r2SCAN+U and HSE06 gives Ca2MnO4 (dicalcium manganate) (Cmce) a wavenumber of the most intense infrared band of 412 1/cm, a highest infrared intensity among the vibrational modes of 1717 km/mol, a sum of IR intensities of 8978 km/mol and a frequency of the highest polar LO mode of 826 1/cm. r2SCAN gives Ca5O15Ta4 (P-3c1) a wavenumber of the most intense infrared band of 583 1/cm, a highest infrared intensity among the vibrational modes of 4968 km/mol, a sum of IR intensities of 29228 km/mol and a frequency of the highest polar LO mode of 881 1/cm. r2SCAN predicts that Ag3AsS3 (silver orthothioarsenite) (R3c) has a wavenumber of the most intense infrared band of 322 1/cm, a highest infrared intensity among the vibrational modes of 444 km/mol, a sum of IR intensities of 1081 km/mol and a frequency of the highest polar LO mode of 361 1/cm. r2SCAN predicts that AgSO3 (silver dithionate) (P2_1/c) has a wavenumber of the most intense infrared band of 1212 1/cm, a highest infrared intensity among the vibrational modes of 538 km/mol, a sum of IR intensities of 2190 km/mol and a frequency of the highest polar LO mode of 1270 1/cm. r2SCAN+U and PBEsol+U gives CuFe2InSe4 (I-42m) a wavenumber of the most intense infrared band of 203 1/cm, a highest infrared intensity among the vibrational modes of 391 km/mol, a sum of IR intensities of 1211 km/mol and a frequency of the highest polar LO mode of 241 1/cm. r2SCAN predicts that Dy2O4Sr (Pnma) has a wavenumber of the most intense infrared band of 254 1/cm, a highest infrared intensity among the vibrational modes of 1806 km/mol, a sum of IR intensities of 5436 km/mol and a frequency of the highest polar LO mode of 625 1/cm. r2SCAN+rVV10 and r2SCAN predicts that LiHSO4 (lithium bisulfate) (P2_1/c) has a wavenumber of the most intense infrared band of 2962 1/cm, a highest infrared intensity among the vibrational modes of 2004 km/mol, a sum of IR intensities of 6274 km/mol and a frequency of the highest polar LO mode of 3068 1/cm. r2SCAN+rVV10 and r2SCAN gives rhombohedral perovskite cesium trichlorogermanate a wavenumber of the most intense infrared band of 187 1/cm, a highest infrared intensity among the vibrational modes of 965 km/mol, a sum of IR intensities of 1436 km/mol and a frequency of the highest polar LO mode of 293 1/cm. r2SCAN+rVV10 and r2SCAN gives SeTe2 (P6_3mc) a wavenumber of the most intense infrared band of 67 1/cm, a highest infrared intensity among the vibrational modes of 2515 km/mol, a sum of IR intensities of 2575 km/mol and a frequency of the highest polar LO mode of 204 1/cm. r2SCAN predicts that BaN8Si6 (Imm2) has a wavenumber of the most intense infrared band of 852 1/cm, a highest infrared intensity among the vibrational modes of 4870 km/mol, a sum of IR intensities of 18511 km/mol and a frequency of the highest polar LO mode of 1191 1/cm. r2SCAN+U and PBEsol+U gives CoO4Sb2 (P4_2/m) a wavenumber of the most intense infrared band of 569 1/cm, a highest infrared intensity among the vibrational modes of 1409 km/mol, a sum of IR intensities of 4852 km/mol and a frequency of the highest polar LO mode of 709 1/cm. r2SCAN+rVV10 and r2SCAN gives mixed-valence perovskite AuCl3Cs a wavenumber of the most intense infrared band of 327 1/cm, a highest infrared intensity among the vibrational modes of 89.2 km/mol, a sum of IR intensities of 313 km/mol and a frequency of the highest polar LO mode of 340 1/cm. r2SCAN+rVV10 and r2SCAN predicts that K2PdBr4 (P4/mmm) has a wavenumber of the most intense infrared band of 84 1/cm, a highest infrared intensity among the vibrational modes of 90.0 km/mol, a sum of IR intensities of 337 km/mol and a frequency of the highest polar LO mode of 255 1/cm. r2SCAN+rVV10 and r2SCAN gives C14H18O12S2Zn (P-1) a wavenumber of the most intense infrared band of 2870 1/cm, a highest infrared intensity among the vibrational modes of 5976 km/mol, a sum of IR intensities of 28626 km/mol and a frequency of the highest polar LO mode of 3691 1/cm. r2SCAN predicts that Ga2In6O8Pt (Fm-3m) has a wavenumber of the most intense infrared band of 357 1/cm, a highest infrared intensity among the vibrational modes of 10838 km/mol, a sum of IR intensities of 12979 km/mol and a frequency of the highest polar LO mode of 567 1/cm. r2SCAN and HSE06 predicts that AgAsF7 (Pnma) has a wavenumber of the most intense infrared band of 525 1/cm, a highest infrared intensity among the vibrational modes of 627 km/mol, a sum of IR intensities of 2342 km/mol and a frequency of the highest polar LO mode of 755 1/cm. r2SCAN and HSE06 predicts that IrO7Y3 (Cmcm) has a wavenumber of the most intense infrared band of 295 1/cm, a highest infrared intensity among the vibrational modes of 1464 km/mol, a sum of IR intensities of 11913 km/mol and a frequency of the highest polar LO mode of 730 1/cm. r2SCAN predicts that ClLaO4S (P2_1/c) has a wavenumber of the most intense infrared band of 1141 1/cm, a highest infrared intensity among the vibrational modes of 1025 km/mol, a sum of IR intensities of 5036 km/mol and a frequency of the highest polar LO mode of 1273 1/cm. r2SCAN gives GaO3Sc (C2/c) a wavenumber of the most intense infrared band of 379 1/cm, a highest infrared intensity among the vibrational modes of 727 km/mol, a sum of IR intensities of 4266 km/mol and a frequency of the highest polar LO mode of 775 1/cm. r2SCAN predicts that Rb2Mo3O10 (dirubidium trimolybdate) (C2/c) has a wavenumber of the most intense infrared band of 701 1/cm, a highest infrared intensity among the vibrational modes of 1349 km/mol, a sum of IR intensities of 8841 km/mol and a frequency of the highest polar LO mode of 986 1/cm. r2SCAN gives In2O7Pd2 pyrochlore a wavenumber of the most intense infrared band of 664 1/cm, a highest infrared intensity among the vibrational modes of 3120 km/mol, a sum of IR intensities of 5863 km/mol and a frequency of the highest polar LO mode of 709 1/cm. r2SCAN predicts that AsP3Ru2 (Pm) has a wavenumber of the most intense infrared band of 283 1/cm, a highest infrared intensity among the vibrational modes of 1202 km/mol, a sum of IR intensities of 4927 km/mol and a frequency of the highest polar LO mode of 485 1/cm. r2SCAN+rVV10 and r2SCAN gives beta-mercury diiodate a wavenumber of the most intense infrared band of 662 1/cm, a highest infrared intensity among the vibrational modes of 1388 km/mol, a sum of IR intensities of 6458 km/mol and a frequency of the highest polar LO mode of 796 1/cm. r2SCAN+U and HSE06 predicts that perovskite CrO3Pu has a wavenumber of the most intense infrared band of 581 1/cm, a highest infrared intensity among the vibrational modes of 615 km/mol, a sum of IR intensities of 4770 km/mol and a frequency of the highest polar LO mode of 720 1/cm.